Calculated properties

Compound & Space group & System & Theory & Remark & Result \\
\hline
clean copper (111) surface & - & reaction EtSH → SEt* + H* (dissociative adsorption), 0.88 nm² surface cell & r²SCAN+rVV10 & - & Bader charge of the reacting S atom at the transition state -0.25 e; Bader charge of the reacting H atom at the transition state -0.04 e \\
carbon-doped oxide (SiCOH) with one CH3 per Si (amorphous Si₂₂C₂₂O₃₃H₆₆ model) & - & reaction Si-O + NH3 → Si-NH2 + H-O of one molecule with one Si-O bond, product of attack on Si bonded to 3 O and 1 C at one representative 1.63 Å bond, displacing O bonded to 2 Si at 133° to that bond & r²SCAN+rVV10 & the glass is a bond-switching model & distance from the attacked Si to the leaving O 3.22 Å; distance from the attacked Si to the molecule's N 1.70 Å; distance from the molecule's N to the transferred H 3.08 Å; distance from the leaving O to the transferred H 0.97 Å \\
hydrogen interstitial solute in the (112)[11̄0] symmetric tilt grain boundary of MoSi₂ with the C11b structure & - & 1 solute atom per 0.82 nm² & r²SCAN & not checked against measurements & segregation energy from an interstitial site in bulk MoSi2 (negative if bound) (most stable site) -0.95 eV \\
an isolated pair of neutral O and Pb atoms & - & lowest electronic state found, positive if the Pb end is positive & scalar-relativistic r²SCAN & - & dipole moment (0.5 Å apart) 2.18 D; dipole moment (0.6 Å apart) 2.67 D; dipole moment (0.7 Å apart) -1.02 D; dipole moment (0.8 Å apart) -1.01 D; dipole moment (0.9 Å apart) -0.95 D; dipole moment (1 Å apart) -0.78 D \\
a 4-layer stack of MoSe2 in AbA BaB AcA CaC stacking & - & sites lettered from the bottom, anions in capitals & optB86b-vdW & not checked against measurements & theoretical band gap 1.0 eV \\
diamond-cubic germanium & Fd3̄m & interstitial bromine diffusion, path: the lowest for long-range travel, charge +1 & DD-r²SCAN & the same calculation in r2SCAN missed its lab check & migration volume (positive if pressure raises the barrier) 4.6 Å³; slope of the migration barrier with tensile biaxial strain in the (001) plane (minimum over orientations) -60 meV/%; slope of the migration barrier with tensile biaxial strain in the (001) plane (maximum over orientations) 36 meV/%; slope of the migration barrier with tensile strain under uniaxial stress along [110] (minimum over orientations) -60 meV/%; slope of the migration barrier with tensile strain under uniaxial stress along [110] (maximum over orientations) 55 meV/% \\
reaction MoH2(EtCp)* → MoH(EtCp)* + H* on Mo(110) & - & - & harmonic transition-state theory on RPBE//rev-vdW-DF2 & - & log10 of the forward rate constant in s⁻¹ (200 °C) 6.9; log10 of the forward rate constant in s⁻¹ (300 °C) 7.9; log10 of the forward rate constant in s⁻¹ (400 °C) 8.6; log10 of the backward rate constant in s⁻¹ (300 °C, per site at unit coverages) 13.1 \\
orthorhombic (Pca2_1) Hf₀.₅Zr₀.₅O₂(001) ferroelectric capacitor with Mo(110) electrodes at zero bias & - & 8 cation planes thick, ordered alloy, bcc Mo strained to fit the film, abrupt single-domain model, polarization counted from cubic fluorite, with 1/2 H added for each outermost cation at its top interface, at the bottom electrode & TASK on r²SCAN+rVV10 geometries & the same calculation in r2SCAN+rVV10 missed its lab check; includes any change in the interface's bonding & change in the electron barrier on polarization switching (pointing away from the electrode minus toward it) 0.30 eV \\
monoclinic P21/c Hf₀.₅Zr₀.₅O₂ with 18.8% cation-site Dy doping and 4.69% of O sites vacant for charge compensation & - & relaxed lattice parameters and positions (zero stress), one Hf₁₃Zr₁₃Dy₆O₆₁ SQS, no configurational averaging & PBEsol & not checked against measurements & mean optical permittivity 4.90 \\
t-zirconia & - & argon interstitial, under the most favourable growth conditions for the dopant, Δμ_Ar = 0 eV relative to the elemental phase & r²SCAN with HSE06 band edges & a lower state may be missing; an unsure finite-size correction; not checked against measurements & formation energy with Fermi level at valence band top (charge +4) 0.25 eV \\
MeSH adsorbed on α-cristobalite SiO2(101) with 4.9 single silanols per nm² & - & coverage 0.61 per nm², intact & HSE06-D3//r²SCAN+rVV10 & the same calculation in r2SCAN+rVV10 missed its lab check & adsorption energy (negative if bound) -0.59 eV \\
TiN(001)/a-HfO₂/TiN(001) stack with 5.2 extra O atoms per nm² & - & O atom (bonded to 1 Si at 1.66 Å and 2 Hf at 2.23 to 2.27 Å; bonded to the added Si; 2.0 Å into the amorphous HfO2 from the electrode's outer plane) at Si on Ti's site (0.9 Å outside the electrode's outer plane) in a stack & LAK ΔSCF on r²SCAN geometries & atoms' shifts narrowly missed their lab check; one small model of the interface; the stack has a lower, rebuilt form; includes a wider rearrangement of the stack; atoms move off their sites; the shift's zero is unsure by a few tenths of an eV & core-level O 1s binding-energy shift (relative to the mean line 3 to 5.5 Å from the metal in the amorphous HfO2 without the defect) 0.66 eV \\